DFT results

Formula; Symmetry; Case; Functional; Remark; Result
Zn₂SeTe; R3m, rhombohedral; -; DFT-LDA; -; volume per atom 24.6 Å³/atom
TiPbCl₆; R3, rhombohedral; two-dimensional structure, 1-layer; HSE03; doubtful; ionisation energy 8.19 eV